compound  system  theory  remark  result
gaseous NbF5(SMe2)  name: (dimethyl sulfide)pentafluoroniobium  ωB97M-V//ωB97X-D3(BJ)  -  contribution of sulfur 3p atomic orbitals to the molecular orbital that loses an electron on vertical ionization 75 %; contribution of hydrogen 1s atomic orbitals to the molecular orbital that loses an electron on vertical ionization 10 %; contribution of fluorine 2p atomic orbitals to the molecular orbital that loses an electron on vertical ionization 5 %; root-mean-square radius of the orbital emptied on vertical ionisation 1.7 Å
near-surface N out-diffusion in tetragonal WSi2(112) (Si-terminated)  least tightly bound of 4 adsorbed N per cell (4.8 per nm²), returning to its most stable surface site from its most stable site up to 2.15 Å below, with the others kept on the surface  RPBE on rescaled rev-vdW-DF2 geometries  not checked against measurements; the saddle leads to a state with a displaced host atom  zero-point-exclusive overall barrier height 0.10 eV